DFT results

compound & space group & system & method & density of electronic states g(E) within roughly 0.4 eV on either side of the Fermi level [states/eV per atom] \\
\hline
hafnium zirconium titanium nitride (HfZr2TiN4) & #10 & Zr-site Pb (site 2 of 2), 1-in-8 replacement & r2SCAN+rVV10 & 0.338 \\